First-principles data

Ru12Al2Ga (space group I4/m) was studied in PET-OMat-S (machine-learned potential), where its elastic modulus C44 equals 103.4 GPa, its frequency of the highest optical mode at Γ in the computed cell equals 290.7 cm^-1, its alloy formation enthalpy from the I4/m parent compounds Ru4Ga and Ru4Al equals -0.844 meV per atom, its Poisson's ratio (Voigt–Reuss–Hill average) equals 0.339, its polycrystalline longitudinal elastic wave velocity vl equals 5.873 km/s and its transverse acoustic velocity vT in polycrystalline form equals 2.902 km/s. Within MACE-MPA-0 (machine-learned potential), AgAl7 (space group R-3m) is found to have an elastic modulus C44 of 27.75 GPa, a Poisson's ratio (Voigt–Reuss–Hill average) of 0.353, a polycrystalline longitudinal elastic wave velocity vl of 5.727 km/s, a transverse acoustic velocity vT in polycrystalline form of 2.732 km/s and a θD^el of 358.7 K. Within MACE-MPA-0 (machine-learned potential), Cs5CuBi2 (space group R-3m) is found to have an elastic modulus C44 of 3.52 GPa, a Poisson's ratio (Voigt–Reuss–Hill average) of 0.329, a polycrystalline longitudinal elastic wave velocity vl of 1.994 km/s, a transverse acoustic velocity vT in polycrystalline form of 1.006 km/s and a θD^el of 92.08 K. Within MACE-MPA-0 (machine-learned potential), Zr2CoGa3 (space group P63/mmc) is found to have an elastic modulus C44 of 81.03 GPa, a Poisson's ratio (Voigt–Reuss–Hill average) of 0.288, a polycrystalline longitudinal elastic wave velocity vl of 5.709 km/s, a transverse acoustic velocity vT in polycrystalline form of 3.116 km/s and a θD^el of 410.6 K. ZrNbMn4 (space group P-3m1) was studied in MACE-MPA-0 (machine-learned potential), where its elastic modulus C44 equals 36.10 GPa, its Poisson's ratio (Voigt–Reuss–Hill average) equals 0.387, its polycrystalline longitudinal elastic wave velocity vl equals 5.195 km/s, its transverse acoustic velocity vT in polycrystalline form equals 2.234 km/s and its θD^el equals 312.9 K. Within EAM (force field), Ni5Pt4 (space group I4/mmm) is found to have an elastic modulus C44 of 80.96 GPa, a frequency of the highest optical mode at Γ in the computed cell of 249.5 cm^-1, a Poisson's ratio (Voigt–Reuss–Hill average) of 0.374, a polycrystalline longitudinal elastic wave velocity vl of 4.179 km/s, a transverse acoustic velocity vT in polycrystalline form of 1.877 km/s and a θD^el of 272.7 K. Within PET-OMat-S+D3(BJ) (machine-learned potential), In6As5Sb (space group P-4m2) is found to have an elastic modulus C44 of 31.96 GPa, a Poisson's ratio (Voigt–Reuss–Hill average) of 0.302 and a Vickers hardness (empirical model) of 3.517 GPa. Within PET-OMat-S (machine-learned potential), Zr3RuFe2 (space group P4/mmm) is found to have an elastic modulus C44 of 50.22 GPa, a Poisson's ratio (Voigt–Reuss–Hill average) of 0.313, a polycrystalline longitudinal elastic wave velocity vl of 5.526 km/s, a transverse acoustic velocity vT in polycrystalline form of 2.882 km/s and a θD^el of 377.2 K. Mg2PtAl (space group P63/mmc) was studied in PET-OMAD-S (machine-learned potential), where its elastic modulus C44 equals 45.12 GPa, its Poisson's ratio (Voigt–Reuss–Hill average) equals 0.279, its polycrystalline longitudinal elastic wave velocity vl equals 4.906 km/s, its transverse acoustic velocity vT in polycrystalline form equals 2.718 km/s and its θD^el equals 346.8 K. Within MACE-MPA-0 (machine-learned potential), FeRhCu2 (space group I-4m2) is found to have an elastic modulus C44 of 85.44 GPa, a Poisson's ratio (Voigt–Reuss–Hill average) of 0.343, a polycrystalline longitudinal elastic wave velocity vl of 5.186 km/s, a transverse acoustic velocity vT in polycrystalline form of 2.538 km/s and a θD^el of 363.5 K. Within MACE-MPA-0 (machine-learned potential), InGaSb2 (space group P3m1) is found to have an elastic modulus C44 of 19.80 GPa, a Poisson's ratio (Voigt–Reuss–Hill average) of 0.289, a polycrystalline longitudinal elastic wave velocity vl of 3.689 km/s, a transverse acoustic velocity vT in polycrystalline form of 2.009 km/s and a θD^el of 208.2 K. MnNiP (space group P4/nmm) was studied in PET-OMat-S (machine-learned potential), where its elastic modulus C44 equals 75.69 GPa, its Poisson's ratio (Voigt–Reuss–Hill average) equals 0.291, its polycrystalline longitudinal elastic wave velocity vl equals 6.471 km/s, its transverse acoustic velocity vT in polycrystalline form equals 3.515 km/s and its θD^el equals 518.4 K.